the reaction Si3H8* → SiH3SiHSiH3* + H* on Si-terminated TaSi2(10-12) precovered with 3.9 N(CH3)2 per nm² (1.53 nm² cell) was studied in rev-vdW-DF2 (remark: the saddle has no imaginary mode on a rigid slab; the layer rearranges into a higher form than its reference, and a lower one may exist; the saddle is mainly another motion than the bond's breaking), where its breaking Si-H bond distance at the TS equals 1.70 Å, its net Bader charge of the adsorbate at the transition state equals -0.83 e and its zero-point energy correction to the forward activation energy equals -0.04 eV.

W_i in amorphous Si₂N₂O (charge +3, mean over cells' lowest sites) was studied in r²SCAN (remark: a learned potential made the glass; the guest binds to a flaw of the glass in some cells), where its net atomic charge of W from Bader analysis equals 1.73 e and its total magnetization equals 1 μB.

A Pb dopant on a Zn site in B4 ZnO (neutral, 1e20 defects/cm³) was studied in HSE06 (partly with r2SCAN force constants) + T-matrix and Boltzmann transport (remark: the same calculation in r2SCAN missed its lab check), where its phonon thermal conductivity normal to the c-axis at 300 K equals 26.0 W/m-K and its κph(300 K) along c equals 28.8 W/m-K.

the second transition state (TS2) for breaking the Si-N bond of the Si3N4 model cluster SiF₃-NHSiH₃ with HF₂⁻(aq) (6 further explicit waters, etchant at 1 mol/L, associative path; at this point: 4 H transfers) was studied in ωB97M-V/SMD//B3LYP-D4, where its Si(central)–N(leaving) Wiberg index equals 0.74, its intrinsic atomic orbital partial charge on the central silicon atom equals 1.97 e and its IAO partial charge of the leaving nitrogen atom equals -1.19 e.

Ga on Si's site next to Zr on Si's site in α-quartz SiO2 (P3221) (net spin 1 μB at charge 0 and 0 μB at charge -1) was studied in HISS (remark: the pair isn't bound at some charges; such values missed their lab check), where its E_rel (q = 0, from the q = -1 geometry) equals 1.56 eV, its electron–phonon coupling strength (Huang–Rhys factor) in charge state 0, from the geometry of charge state -1 equals 55, its effective phonon frequency ħΩ for charge state 0 in the 0/-1 configuration coordinate diagram equals 24 meV, its E_rel (q = -1, from the q = 0 geometry) equals 1.76 eV, its electron–phonon coupling strength (Huang–Rhys factor) in charge state -1, from the geometry of charge state 0 equals 55 and its effective phonon frequency ħΩ for charge state -1 in the 0/-1 configuration coordinate diagram equals 27 meV.

Within r2SCAN+rVV10, a surface O atom (bonded to H and Hf, and to Ti of the adsorbate; 2.0 Å below the adsorbate-free surface's top heavy atom; one of 2 alike) beside intact adsorbed TiF4 on am-HfO₂ with a surface OH concentration of 6.7 per nm² (coverage 0.84 per nm²) (remark: one small patch, and a learned potential made the glass; partly dissociated, with a bond stretched by over 18%; a bond of the surface opens) is found to have a bond length d(O-H) of 0.96 Å, a bond length d(O-Hf) of 2.19 Å and an O–Ti bond length to the adsorbate of 2.03 Å.

Within HSE06 (partly with r2SCAN force constants) + T-matrix and Boltzmann transport, Pt in an interstitial position in ZB InP (neutral, 1e20 defects/cm³, 300 K, relaxation-time approximation) (remark: the same calculation in r2SCAN missed its lab check; from a small supercell, whose images affect the defect strongly; rough, as an atom is too loosely held to be harmonic) is found to have a phonon frequency at 50% thermal conductivity accumulation of 1.5 THz and a phonon mean free path Λ corresponding to a normalized cumulative thermal conductivity of 50% of 110 nm.

One He atom in a-Ta₃N₅ (at one cell's lowest site, centred 2.37 Å from the nearest atom of the undisturbed glass, closest contact He to N 2.45 Å) was studied in PBE0-D3(BJ) on r2SCAN+rVV10 geometries (remark: not checked against measurements; a learned potential made the glass), where its incorporation energy E_inc (free-gas reference, negative means bound) equals 0.19 eV.

Within r2SCAN with semicore states, an O atom (bonded to 1 In, 2 Ga and 1 Zn at 1.89 to 2.17 Å) in a-InGaZnO₄ cooled at a rate of 3 × 10¹² K/s (defect-free, quenched sample 6) (remark: such values missed their lab check; a learned potential made the glass) is found to have a NQCC C_Q for ¹⁷O of 2.99 MHz.

The reaction GaCl3(g) → GaCl2* + Cl* (dissociative adsorption; GaCl2 goes to the Sb atom and Cl to the In atom) at two bonded surface atoms (bare In and bare Sb) on clean InSb(110) surface (1.80 nm² cell) was studied in transition-state theory on rev-vdW-DF2//r2SCAN+rVV10 (remark: r2SCAN+rVV10 missed its lab check on barriers), where its lg(k/s⁻¹), adsorbed state → TS, at 300 °C equals 5.9, its lg(k/s⁻¹), adsorbed state → TS, at 400 °C equals 6.9 and its lg(k/s⁻¹), adsorbed state → TS, at 500 °C equals 7.7.

Within r2SCAN molecular dynamics, a lattice Te atom given an initial recoil energy in Sb₂Te₃ (tetradymite structure, bonded to 3 Sb, 140-atom cell at 0 K, at r2SCAN+rVV10's lattice, kicked about 3° off [11-20], 42° from pointing at a bonded neighbour, on a line that passes 0.2 Å from the Te atom 4.3 Å ahead) is found to have a peak displacement of the struck atom (6.91 eV recoil) of 2.45 Å, a peak displacement of the struck atom (7.57 eV recoil) of 2.72 Å, a peak displacement of the struck atom (8.29 eV recoil) of 3.17 Å, a peak displacement of the struck atom (9.95 eV recoil) of 3.65 Å, a peak displacement of the struck atom (11.9 eV recoil) of 3.93 Å and a peak displacement of the struck atom (13.1 eV recoil) of 4.12 Å.

interstitial In atom in the vicinity of the a-Al₂O₃/a-InGaZn₄O₇ interface (4.5 Å into the amorphous Al2O3 from interface 2, bonded to 6 O at charge +3, bonded to 1 Al + 1 O at charge +1) was studied in HSE06 (remark: one site in one model; this method missed its lab check), where its U_eff (q = +2) equals -1.08 eV.

Within rev-vdW-DF2//r2SCAN+rVV10, pyridine adsorbed on Si(100)-(2×1), with one Br on each dimer atom (coverage 0.85 per nm², intact) (remark: not checked against measurements) is found to have an adsorption energy, defined as E(adsorbate/surface) − E(surface) − E(free adsorbate) of -0.31 eV.

The band of the antisymmetric Si-N stretch of NH bonded to two Si (one mode per cell) at the reacting site after the step N-H* + MoCl5 → N-MoCl4* + HCl on β-Si₃N₄(0001) covered with NH₂ (6.0 nm⁻²) and NH (6.0 nm⁻²) (1.5 nm² cell) was studied in r2SCAN+rVV10 (remark: other bonds also changed, which the equation doesn't show; the product may have lower forms; less sure, as it couples to atoms that were held), where its contrib. of named motion to band equals 74 %.

Within rev-vdW-DF2 on r2SCAN+rVV10 geometries, the reaction Si-CH3 + HBr → Si-Br + CH4 of one molecule with one Si-CH3 bond in hydrogenated amorphous silicon carbide (SiC:H) with 42% H (modelled as Si40C44H60) (at one 1.86 Å bond picked as typical, with the attacked Si bonded to 4 C, and the leaving C to 3 H and 1 Si at angles of 107°, 113° and 114° to the bond) (remark: the same calculation in r2SCAN+rVV10 missed its lab check on reaction energies; the glass is a bond-switching model) is found to have a net reaction energy (zero at infinitely separated molecule and glass, byproduct evolved as free gas, exothermic negative) of -1.18 eV.

Within r²SCAN, V_Si near the interface of HfO₂/SiO₂ on Si₀.₇₅Ge₀.₂₅(001) strained to Si (7.3 Å into the Si0.75Ge0.25 from interface 4, the lower (001) face of Si0.75Ge0.25 against SiO2, at a site bonded to 1 Ge + 3 Si, Fermi level at the VBM of Si0.75Ge0.25, against Si) (remark: one site in one model; includes a wider rearrangement of the stack; not converged with the cell's size; not checked against measurements) is found to have a formation energy, charge state -1 of 3.57 eV.